DFT results

YWO4 [Cmmm], -1.5% biaxial strain in the (010) plane / r²SCAN / D(E) averaged from about 0.2 eV below to about 0.2 eV above EF 0.430 states/eV per atom / half-trace of the in-plane stress tensor (compression negative) -8.579 GPa
HfSi5N8 [I-4], biaxial ε∥ = +2%, (001) plane / HSE06 / calculated lowest direct bandgap 4.751 eV / strain energy per atom 8.048 meV atom⁻¹ / half-trace of the in-plane stress tensor (compression negative) 6.376 GPa
PtPdV6Si4 [Pm], -1% uniaxial strain along [010] / PBEsol / D(E) averaged from about 0.4 eV below to about 0.4 eV above EF 0.761 states/eV per atom / strain energy per atom 0.672 meV atom⁻¹ / applied uniaxial stress (σ > 0 for tension) -1.394 GPa
CaO2 [I4/mmm], at a pressure of 8 GPa / HSE06 / calculated Eg 4.84 eV